DFT results

1. beta-gallium oxide, lithium dopant on a gallium site (Li_Ga): the study of a defect (r2SCAN, against HSE06's band edges, with one trapped carrier's self-interaction removed) ΔHf of the defect at EF = E_VBM + Eg/2 in its most favorable growth limit 3.24 eV